GGA-PBEsol gives LiAuHg4In2S8 (Pm) a bulk modulus of 44 GPa.
GGA-PBEsol gives Cr2Pd6Ni (Fmmm) (remark: not the ground state) a magnetic moment of 0.6 μB/atom.